Within PBE0-D3(BJ), the gas-phase reaction S(OEt)2 → S(OEt) + OEt is found to have a S-O distance to the leaving ligand in the reactant of 1.628 Å, a total Wiberg-Mayer bond order to the leaving ligand of 0.91, a relaxed force constant of the bond that breaks of 409 N/m, a Bader charge on the leaving ligand in the reactant of -0.57 e and an electronic dissociation energy to unrelaxed fragments of 279 kJ/mol.